Experimentally, Mo (Im-3m) has a = 3.147 Å (powder, 298 K, X-ray diffraction) and a density of 10240 kg/m³. Calculations on Mo with DFT-PBE yield a lattice constant a of 3.160 Å, a density of 10.09 g/cm³, a mean distance to the nearest neighbour of 2.737 Å and a mean distance from Mo to its 8 nearest neighbours of 2.737 Å.